First-principles data

MnCuGa in P6$_3$/mmc, hexagonal, (10$\bar{1}$2) slab by r2SCAN meta-GGA → E$_{surf}$ 1.32 J/m2
Ca2Au17 in R-3m, (0001) surface by r2SCAN meta-GGA → E$_{surf}$ 0.86 J/m2
scandium zirconate in P$\bar{1}$, triclinic, (112) slab by r2SCAN meta-GGA → E$_{surf}$ 0.99 J/m2
SrZnSn$_2$ in P2$_1$/m, monoclinic, (111) slab by r2SCAN meta-GGA → E$_{surf}$ 0.53 J/m2
aluminum tetraoxycarbide in Cmc2$_1$, orthorhombic, (010) slab by r2SCAN+rVV10 → E$_{surf}$ 1.60 J/m2
TiWN$_2$ in P4/mmm, tetragonal, (100) slab by r2SCAN meta-GGA (remark: perhaps lowered by a distortion) → E$_{surf}$ 1.40 J/m2
L21 Co$_2$TiAl, (111) slab by r2SCAN meta-GGA → E$_{surf}$ 2.86 J/m2
Rb3Hg4Bi2 in C2/m, (201) surface by r2SCAN+rVV10 (remark: perhaps lowered by a distortion) → E$_{surf}$ 0.36 J/m2